Si-doped GaAlAs2 (P-4m2, 1.56% of As sites substituted, 3.4×10²⁰ cm⁻³) (ordered alloy phase, periodic dopants in the neutral charge state, undoped r2SCAN lattice vectors, spin-orbit effects omitted) was studied in DFT (r2SCAN) (remark: not checked against measurements), where its band velocity renormalization v/v_undoped at the Fermi surface (corrected for Brillouin-zone folding) equals 0.94, its spectral weight of the unfolded band at the Fermi surface equals 84 %, its projection of the band onto Si atoms at the Fermi surface equals 5.3 % and its contribution of the replaced host atom to the band at the Fermi surface before doping equals 1.2 %.
the aqueous oxidation of the Si-H bond of Si(SiH3)(OH)2-H (a cluster model of silicon) by ClO⁻ (3 further explicit waters, etchant at 1 mol/L, multistep oxidation) was studied in ωB97M-V/SMD//B3LYP-D4 (remark: this method missed its lab check), where its electronic energy of the pre-reaction complex with respect to the separated reactants equals -59.0 kJ mol⁻¹, its electronic energy of the Si–O bond-forming first transition state with respect to the separated reactants equals -46.0 kJ mol⁻¹, its electronic energy ΔE of the addition intermediate referenced to the free reactants equals -50.5 kJ mol⁻¹, its electronic energy of the second transition state relative to the separated reactants (H-O forms, Si-H breaks and O-Cl breaks) equals -6.3 kJ/mol and its electronic energy of the post-reactive complex measured from the reactants at infinite separation equals -505.1 kJ mol⁻¹.